First-principles data

Formula & Case & Theory & Remark & Smallest bond length d(C–Si) [Å] & d_max(C–Si) [Å] & C–In bond length to the adsorbate [Å] \\
\hline
bare 4H-SiC(11-20) & surface C atom (bonded to 3 Si, and to In of the adsorbate; level with the adsorbate-free surface's top heavy atom) beside reacted InMe3 (split into CH3In (on C and Si), CH3 (on Si) and CH3 (on C)), coverage 0.93 per nm² & r²SCAN+rVV10 & other products may be lower & 1.78 & 1.93 & 2.48 \\